DFT results

* SrCuSb [No. 187]: HSE06 theoretical VBM–CBM gap 0.00 eV
* TiMoSi2C4 [No. 156]: r2SCAN (remark: without LO-TO splitting) highest phonon wavenumber at q = 0 (without LO–TO splitting) 773 cm^-1
* Zr3GeO8 [I-42m], +0.75% shear strain between [001] and [110]: r2SCAN strain energy per atom 0.054 meV/atom, shearing stress 0.212 GPa
* YAlWO6 [No. 149]: HISS theoretical lowest direct bandgap 5.549 eV
* CoAl2 [No. 123]: HSE06 bulk modulus B_0 138 GPa
* Hf4InB2P [No. 187], with the lattice vectors of Nb4InB2P: r2SCAN bulk resistivity at room temperature 36.5 uOhm cm
* V2S3 [No. 167], at a pressure of 4 GPa: r2SCAN lowest zone-centre optic mode frequency (negative when imaginary) 127.1 cm^-1
* TiPt2Se4Te2 [P-3m1]: rVV10 magnetization M 0.03 μB per atom
* V2CAs2 [No. 12]: r2SCAN+D3(BJ) volume per atom 14.6 Å³/atom
* CaPb3F8 [No. 221]: HSE06 (remark: doubtful: it includes the strain energy of another functional's geometry) mixing enthalpy with respect to Fm-3m CaF2 and Fm-3m PbF2 13.73 meV/atom
* Y2C electride [R-3m], +4.5% shear strain between [11-20] and [1-100]: HSE06 theoretical VBM–CBM gap 0.00 eV; vs observed: unstrained Y2C (R-3m): band gap 0 eV (metallic, no gap)
* Ca2VI6 [No. 162]: vdW-DF2 highest zone-center phonon frequency of the computed cell 190.3 cm^-1, largest atomic spin magnetic moment 2.635 μB
* BaSrTa2O6 [No. 123], strained +3.6% in shear between [001] and [110]: PBEsol theoretical VBM–CBM gap 0.00 eV
* ZrCuIn [P63/mmc], on the lattice of ZrAuIn: HSE06 theoretical VBM–CBM gap 0.00 eV
* Ta4W3 [No. 191]: SevenNet-l3i5 (machine-learned potential) elastic modulus C44 26.09 GPa, Voigt-Reuss-Hill Poisson ratio ν_VRH 0.412, longitudinal sound velocity v_l (polycrystalline) 4.078 km/s, polycrystalline shear wave velocity 1.574 km/s, elastic-constant Debye temperature T_D 202.7 K
* Ti2TaSn [No. 63]: r2SCAN a 6.259 Å, unit cell dimension b 9.670 Å, unit-cell parameter c 4.729 Å, density 9.177 g cm⁻³, mean distance to the closest neighbouring atom 2.773 Å